First-principles data

| formula | functional | ΔE (vs. Pmm2 phase) [meV atom⁻¹] |
|---|---|---|
| rhombohedral double perovskite TaBiBa2O6 | MACE-MPA-0 (machine-learned potential) | -86.65 |